- FeAl3Co4 (space group Im-3m, no. 229), neutral V_Co defect, supercell size: 32 atoms, reference: pure elements: PET-OMat-S (machine-learned potential) formation energy 1.4 eV
- zinc orthotellurate (Zn3TeO6) (space group R3, no. 146), neutral V_Te defect, supercell size: 40 atoms, reference: pure elements: r²SCAN formation energy 12.0 eV
- zinc-blende GaAs (space group F-43m), neutral As vacancy, 32-atom cell, Ga-rich: PET-OMat-S (machine-learned potential) formation energy 2.3 eV
- ordered Si0.5Ge0.25Sn0.25 (space group P3m1, no. 156), neutral H_i defect, supercell size: 32 atoms, reference: pure elements: r²SCAN formation energy 1.1 eV
- Al2Ga2N3As (space group Pm, no. 6), neutral V_N defect (site 1 of 3), supercell size: 32 atoms, reference: pure elements: PET-OMAD-S (machine-learned potential) formation energy 2.9 eV
- rucklidgeite (Bi2PbTe4) (space group R-3m, no. 166), neutral V_Pb defect, supercell size: 28 atoms, reference: pure elements: rVV10 formation energy 2.0 eV
- L12 Au3Pd, neutral Pd_Au defect, 32-site supercell, μ_Au at the Au-rich limit: SevenNet-0 (machine-learned potential) formation energy 0.3 eV
- BiSb3Se3Te3, neutral Se-on-Sb antisite (next to 3 Se) in a sheet, 20-atom cell, from the pure elements: PET-OMat-S (machine-learned potential) formation energy 1.1 eV
- MoTaS2Se2 (space group P3m1, no. 156), neutral V_S defect (next to 3 Ta), supercell size: 24 atoms, reference: pure elements: PBE+D3(BJ) formation energy 3.4 eV
- ZnMgSiO4 (space group Imma, no. 74), neutral V_Zn defect, supercell size: 28 atoms, reference: pure elements: AM05 (remark: doubtful: it includes the strain energy of another functional's geometry) formation energy 4.7 eV
- MoCrCN (space group P-6m2, no. 187), neutral V_Mo defect, supercell size: 32 atoms, reference: pure elements: r²SCAN formation energy 2.7 eV
- GaAlO3 (space group R32, no. 155), neutral H_i defect, supercell size: 40 atoms, reference: pure elements: MACE-MPA-0 (machine-learned potential) formation energy 0.9 eV